Q: What does LAK on r²SCAN geometries give for an O atom (bonded to 1 In and 2 Ga; 2.75 Å from the defect) at interstitial H (charge -1; as a hydroxyl; nearest metals In at 2.5 Å, In at 2.7 Å, Zn at 2.7 Å, In at 2.8 Å and Ga at 3.0 Å) in amorphous In-Ga-Zn oxide (In:Ga:Zn = 2:1:1) (remark: such values missed their lab check; a learned potential made the glass; metals trap two of the electrons, and in HSE06 such forms are almost never as stable as charge +1; includes a lasting rearrangement of the glass)?
A: The ¹⁷O NMR quadrupolar coupling parameter C_Q is 5.62 MHz.

Task: estimate the LAK on r²SCAN geometries result for an O atom (bonded to 2 Ga and 1 Zn; 3.94 Å from the defect) at an O vacancy (charge +2; the missing O was bonded to 2 Ga and 1 Zn; nearest metals Ga at 2.3 Å, Ga at 2.8 Å, Zn at 3.4 Å and In at 4.0 Å) in InGaZnO4 (amorphous, low density, 5.24 g/cm³) (remark: such values missed their lab check; a learned potential made the glass).
Answer: ¹⁷O NMR quadrupolar coupling parameter C_Q 5.07 MHz

Q: What does LAK on r²SCAN geometries give for an O atom (bonded to 2 Ga and 1 Zn; 2.99 Å from the defect) at an O vacancy holding one H (charge -1; as H on metal; the missing O was bonded to 2 In and 2 Zn; nearest metals Zn at 2.0 Å, In at 2.3 Å, In at 2.4 Å, Ga at 2.5 Å and Zn at 2.6 Å) in amorphous mixed oxide of indium, gallium and zinc in the atomic proportions 3:1:1 (remark: such values missed their lab check; a learned potential made the glass; it may ionize in a larger cell; metals trap two of the electrons, and in HSE06 such forms are almost never as stable as charge +1)?
A: The ¹⁷O NMR quadrupolar coupling parameter C_Q is 5.36 MHz.

Task: estimate the r²SCAN with semicore states result for an O atom (bonded to 4 In at 2.12 to 2.47 Å) in In2O3 in the amorphous state (pristine structure from quench run 3) (remark: such values missed their lab check; a learned potential made the glass).
Answer: ¹⁷O NMR quadrupolar coupling parameter C_Q -2.37 MHz

Task: estimate the HSE06 on r²SCAN geometries result for an O atom (bonded to 1 In, 2 Ga and 1 Zn; to 1 In, 1 Ga and 1 Zn without the defect; 3.65 Å from the defect) at an O vacancy (charge +2; the missing O was bonded to 3 Ga; nearest metals Ga at 1.7 Å, Ga at 1.9 Å, Zn at 3.1 Å, Zn at 3.3 Å and Ga at 3.4 Å) in amorphous mixed oxide of indium, gallium and zinc in the atomic proportions 1:3:2 (remark: such values missed their lab check; a learned potential made the glass; includes a lasting rearrangement of the glass).
Answer: ¹⁷O NMR quadrupolar coupling parameter C_Q 4.50 MHz

Q: What does r²SCAN give for an O atom (bonded to 4 Zn at 1.91 to 2.03 Å) in Ga-Zn-O in the amorphous phase (Ga:Zn at. ratio 1:5) (pristine structure from quench run 2) (remark: such values missed their lab check; a learned potential made the glass)?
A: The ¹⁷O NMR quadrupolar coupling parameter C_Q is 2.08 MHz and the electric field gradient asymmetry parameter is 0.50.

Q: What does LAK on r²SCAN geometries give for an O atom (bonded to 4 In; to 3 In without the defect; 3.76 Å from the defect) at an O vacancy holding one H (charge +1; as H on metal; the missing O was bonded to 4 In; nearest metals In at 2.2 Å, In at 2.2 Å, In at 2.3 Å, In at 2.3 Å and In at 3.4 Å) in amorphous mixed oxide of indium, gallium and zinc in the atomic proportions 10:1:1 (remark: such values missed their lab check; a learned potential made the glass)?
A: The ¹⁷O NMR quadrupolar coupling parameter C_Q is 3.20 MHz.

Q: What does LAK on r²SCAN geometries give for an O atom (bonded to 4 Zn; 3.55 Å from the defect) at interstitial H (charge -1; as H on metal; nearest metals Zn at 1.6 Å, In at 2.1 Å, Zn at 2.6 Å, Zn at 3.2 Å and Zn at 3.2 Å) in In-Zn-O in the amorphous phase (In:Zn at. ratio 1:5) (remark: such values missed their lab check; a learned potential made the glass; usually not the lowest form at this charge)?
A: The ¹⁷O NMR quadrupolar coupling parameter C_Q is -2.58 MHz.

Task: estimate the LAK on r²SCAN geometries result for an O atom (bonded to 2 In and 2 Ga at 2.00 to 2.20 Å) in In-Ga-O in the amorphous phase (In:Ga at. ratio 1:2) (pristine structure from quench run 1) (remark: such values missed their lab check; a learned potential made the glass).
Answer: ¹⁷O NMR quadrupolar coupling parameter C_Q -1.59 MHz

Q: What does LAK on r²SCAN geometries give for an O atom (bonded to 2 In and 1 Ga; 3.75 Å from the defect) at an O vacancy holding one H (charge -1; as H on metal; the missing O was bonded to 3 In; nearest metals In at 1.7 Å, In at 1.9 Å, In at 2.4 Å, Ga at 3.4 Å and In at 3.4 Å) in In-Ga-O in the amorphous phase (In:Ga at. ratio 1:1) (remark: such values missed their lab check; a learned potential made the glass; metals trap two of the electrons, and in HSE06 such forms are almost never as stable as charge +1)?
A: The ¹⁷O NMR quadrupolar coupling parameter C_Q is 3.13 MHz.

Q: What does LAK on r²SCAN geometries give for an O atom (bonded to 1 In, 1 Ga and 1 Zn at 1.86 to 2.16 Å) in amorphous mixed oxide of indium, gallium and zinc in the atomic proportions 3:2:1 (pristine structure from quench run 1) (remark: such values missed their lab check; a learned potential made the glass; the sign means little, as η is near 1)?
A: The ¹⁷O NMR quadrupolar coupling parameter C_Q is 3.23 MHz.

Task: estimate the r²SCAN result for an O atom (bonded to 1 In, 2 Ga and 1 Zn at 1.86 to 2.46 Å) in amorphous mixed oxide of indium, gallium and zinc in the atomic proportions 1:3:6 (pristine structure from quench run 4) (remark: such values missed their lab check; a learned potential made the glass).
Answer: ¹⁷O NMR quadrupolar coupling parameter C_Q 2.61 MHz and electric field gradient asymmetry parameter 0.28

Q: What does LAK on r²SCAN geometries give for an O atom (bonded to 2 In and 2 Zn; 3.88 Å from the defect) at interstitial H (charge -1; as a hydroxyl; nearest metals Zn at 2.2 Å, Zn at 2.3 Å, In at 2.5 Å, In at 2.6 Å and In at 2.6 Å) in In-Zn-O in the amorphous phase (In:Zn at. ratio 1:3) (remark: such values missed their lab check; a learned potential made the glass; it may ionize in a larger cell; metals trap two of the electrons, and in HSE06 such forms are almost never as stable as charge +1; includes a lasting rearrangement of the glass)?
A: The ¹⁷O NMR quadrupolar coupling parameter C_Q is 1.69 MHz.

Task: estimate the LAK on r²SCAN geometries result for an O atom (bonded to 1 In and 3 Zn; 2.59 Å from the defect) at an O vacancy (charge 0; the missing O was bonded to 1 In and 3 Zn; nearest metals In at 1.5 Å, Zn at 1.7 Å, Zn at 2.4 Å, Zn at 2.4 Å and In at 3.4 Å) in In-Zn-O in the amorphous phase (In:Zn at. ratio 1:1) (remark: such values missed their lab check; a learned potential made the glass).
Answer: ¹⁷O NMR quadrupolar coupling parameter C_Q -3.51 MHz

Q: What does HSE06 on r²SCAN geometries give for an O atom (bonded to 3 Ga; 3.26 Å from the defect) at interstitial H (charge +1; as a hydroxyl; nearest metals Ga at 2.4 Å, Ga at 2.4 Å, Ga at 2.7 Å, Ga at 2.7 Å and Ga at 2.7 Å) in Ga2O3 in the amorphous state (remark: such values missed their lab check; a learned potential made the glass)?
A: The ¹⁷O NMR quadrupolar coupling parameter C_Q is 6.43 MHz.

Q: What does HSE06 on r²SCAN geometries give for an O atom (bonded to 2 Ga and 1 Zn at 1.84 to 2.00 Å) (the lower in coupling of 2 such) in amorphous mixed oxide of indium, gallium and zinc in the atomic proportions 1:1:2 (pristine structure from quench run 5) (remark: such values missed their lab check; a learned potential made the glass)?
A: The ¹⁷O NMR quadrupolar coupling parameter C_Q is 5.50 MHz.

Task: estimate the LAK on r²SCAN geometries result for an O atom (bonded to 2 In and 2 Zn; to 1 In and 2 Zn without the defect; 3.98 Å from the defect) at interstitial H (charge +1; as a hydroxyl; nearest metals In at 2.5 Å, In at 2.6 Å, In at 2.7 Å, In at 2.7 Å and In at 3.0 Å) in amorphous mixed oxide of indium, gallium and zinc in the atomic proportions 5:1:3 (remark: such values missed their lab check; a learned potential made the glass).
Answer: ¹⁷O NMR quadrupolar coupling parameter C_Q -3.81 MHz

Q: What does LAK on r²SCAN geometries give for an O atom (bonded to 1 In and 2 Ga; 2.94 Å from the defect) at an O vacancy (charge 0; the missing O was bonded to 1 In, 1 Ga and 1 Zn; nearest metals In at 1.4 Å, Zn at 1.9 Å, Zn at 2.7 Å, Ga at 3.1 Å and In at 3.4 Å) in amorphous mixed oxide of indium, gallium and zinc in the atomic proportions 4:2:3 (remark: such values missed their lab check; a learned potential made the glass)?
A: The ¹⁷O NMR quadrupolar coupling parameter C_Q is 4.33 MHz.

Q: What does r²SCAN with semicore states give for an O atom (bonded to 2 In, 1 Ga and 1 Zn at 1.95 to 2.21 Å) in amorphous mixed oxide of indium, gallium and zinc in the atomic proportions 5:1:6 (pristine structure from quench run 4) (remark: such values missed their lab check; a learned potential made the glass)?
A: The ¹⁷O NMR quadrupolar coupling parameter C_Q is 0.88 MHz.

Q: What does LAK on r²SCAN geometries give for an O atom (bonded to 1 In, 1 Ga and 2 Zn; 3.91 Å from the defect) at an O vacancy (charge 0; the missing O was bonded to 2 In, 1 Ga and 1 Zn; nearest metals Ga at 1.5 Å, In at 1.9 Å, Zn at 2.0 Å, In at 2.6 Å and Ga at 3.0 Å) in amorphous mixed oxide of indium, gallium and zinc in the atomic proportions 3:1:2 (remark: such values missed their lab check; a learned potential made the glass)?
A: The ¹⁷O NMR quadrupolar coupling parameter C_Q is 3.32 MHz.

Q: What does LAK on r²SCAN geometries give for an O atom (bonded to 2 Ga and 1 Zn; 2.64 Å from the defect) at an O vacancy holding one H (charge +1; as H on metal; the missing O was bonded to 2 In and 2 Ga; nearest metals Ga at 1.8 Å, Ga at 2.0 Å, In at 2.3 Å, In at 2.4 Å and Ga at 3.4 Å) in amorphous mixed oxide of indium, gallium and zinc in the atomic proportions 4:1:1 (remark: such values missed their lab check; a learned potential made the glass)?
A: The ¹⁷O NMR quadrupolar coupling parameter C_Q is 3.81 MHz.

Q: What does HSE06 on r²SCAN geometries give for an O atom (bonded to 1 In and 2 Ga at 1.83 to 2.14 Å) (the 2nd highest in coupling of 3 such) in amorphous mixed oxide of indium, gallium and zinc in the atomic proportions 1:4:1 (pristine structure from quench run 2) (remark: such values missed their lab check; a learned potential made the glass)?
A: The ¹⁷O NMR quadrupolar coupling parameter C_Q is 6.43 MHz.